Simulation summary

hexagonal TiAg3 (P63/mmc), +2% equibiaxial strain in (0001), other strain components zero
functional: r2SCAN
DOS near E_F (about ±0.2 eV): 0.728 states/eV per atom
spin polarization near the Fermi level: 36.01 %
largest on-site spin moment: 1.302 μB

rhombohedral V3Mo2 (R-3m)
functional: WC
DOS near E_F (about ±0.2 eV): 0.841 states/eV per atom

monoclinic CsAgAsCl6 (C2), +0.5% [001] uniaxial strain
functional: SCAN+rVV10
remark: doubtful: the average over energy may be far from the value at the Fermi level itself, and can even change the other way
DOS near E_F (about ±0.2 eV): 0.581 states/eV per atom

Ti3MoSi2 (Cmmm)
functional: LDA
DOS near E_F (about ±0.2 eV): 0.853 states/eV per atom

tetragonal TaRu2Si (P4/mmm), with the lattice vectors of WRu2Si
functional: rev-vdW-DF2
DOS near E_F (about ±0.2 eV): 0.718 states/eV per atom
Fermi velocity averaged over the Fermi surface: 4.873 10⁵ m/s

V2In (I4/mmm)
functional: PBEsol
DOS near E_F (about ±0.2 eV): 0.705 states/eV per atom
Fermi velocity averaged over the Fermi surface: 3.465 10⁵ m/s

cubic Ti6PdCu (Pm-3)
functional: r2SCAN
DOS near E_F (about ±0.2 eV): 1.225 states/eV per atom
shear modulus (VRH average): 42.46 GPa
Hill-averaged Young's modulus: 115.5 GPa
elastic constant C11: 215.8 GPa
elastic constant C12: 98.01 GPa
elastic constant C44: 34.03 GPa

AgGeSeS2 (C2/m), +1.5% biaxial strain in the (001) plane
functional: optB88-vdW
DOS near E_F (about ±0.2 eV): 0.605 states/eV per atom

tetragonal V2Ru (P4/mmm)
functional: AM05
DOS near E_F (about ±0.2 eV): 0.886 states/eV per atom

tetragonal LiTi2As3 (P-4m2)
functional: r2SCAN
DOS near E_F (about ±0.2 eV): 0.375 states/eV per atom

orthorhombic V4NiGa (Cmmm), with the lattice vectors of V4AuGa
functional: HSE06
DOS near E_F (about ±0.2 eV): 0.861 states/eV per atom

V2NbFe (P4/mmm)
functional: MS0
remark: doubtful
DOS near E_F (about ±0.2 eV): 0.749 states/eV per atom
Fermi velocity averaged over the Fermi surface: 3.712 10⁵ m/s
spin polarization near the Fermi level: -22.36 %
largest on-site spin moment: 2.228 μB

tetragonal V2Pt3Zn (P4/mmm), -1.5% [001] uniaxial strain
functional: r2SCAN
DOS near E_F (about ±0.2 eV): 0.580 states/eV per atom
E_strained − E_unstrained: 2.508 meV/atom
σ (uniaxial, tension positive): -3.755 GPa

Sn7Si (R3m)
functional: optB88-vdW
DOS near E_F (about ±0.2 eV): 0.083 states/eV per atom

orthorhombic ReRh2 (Cmcm), biaxial ε_∥ = +1%, (010) plane
functional: HSE06
DOS near E_F (about ±0.2 eV): 0.464 states/eV per atom
E_strained − E_unstrained: 5.935 meV/atom
avg. in-plane stress (+ = tension): 6.872 GPa

orthorhombic La4CuIn3 (Pmm2)
functional: vdW-DF3-opt1
DOS near E_F (about ±0.2 eV): 1.062 states/eV per atom

CaLaTeSe (R3m)
functional: HSE06
DOS near E_F (about ±0.2 eV): 0.378 states/eV per atom
Fermi velocity averaged over the Fermi surface: 5.949 10⁵ m/s

rhombohedral Sr4Ga2Al (R-3m)
functional: PBEsol
DOS near E_F (about ±0.2 eV): 0.836 states/eV per atom
shear modulus (VRH average): 16.45 GPa
Hill-averaged Young's modulus: 40.53 GPa
elastic constant C11: 49.03 GPa
elastic constant C12: 20.75 GPa
elastic constant C13: 9.83 GPa

tetragonal Mo2RuRh3Si2 (I4mm), -2.4% strain along the [110] axis, no transverse cell relaxation
functional: vdW-DF2
DOS near E_F (about ±0.2 eV): 0.461 states/eV per atom

kotulskite (PdTe) (P63/mmc), +2.4% biaxial strain in the (10-10) plane, other dimensions held
functional: LDA
DOS near E_F (about ±0.2 eV): 0.519 states/eV per atom
Fermi velocity averaged over the Fermi surface: 5.756 10⁵ m/s
E_strained − E_unstrained: 18.36 meV/atom
avg. in-plane stress (+ = tension): 5.603 GPa

tetragonal Zr4CoPd (P4/mmm)
functional: WC
DOS near E_F (about ±0.2 eV): 0.888 states/eV per atom
spin polarization near the Fermi level: -2.82 %
largest on-site spin moment: 0.831 μB

Sr3InO (Pm-3m)
functional: PBEsol
DOS near E_F (about ±0.2 eV): 0.963 states/eV per atom

orthorhombic BaCu2Si (Pmmn), with the lattice vectors of BaNi2Si
functional: HSE06
DOS near E_F (about ±0.2 eV): 0.290 states/eV per atom

MoPdGe (P-62m)
functional: MS1
DOS near E_F (about ±0.2 eV): 0.735 states/eV per atom